Calculated properties

Crystal	Functional	Remark	Reaction energy relative to isolated adsorbed species, without coadsorbate interactions [eV]
loss of one H atom from adsorbed CH₂NH₂ to the Ru(0001) surface, leaving CH₂NH* and H*	r²SCAN+rVV10//rev-vdW-DF2	not checked against measurements	-0.23